DFT results

When YbRhH3 [Pm-3m] (wavelength: 633, thickness: 10) is calculated with r2SCAN, the CIE a* is 12, the CIELAB yellow-blue coordinate b* is 53, the chroma √(a*² + b*²) is 54, the solar absorption efficiency of a flat surface is 31 %, the daylight transmittance at a film thickness of 10 nm is 78 % and the hyperbolic bandwidth is 0.00 eV.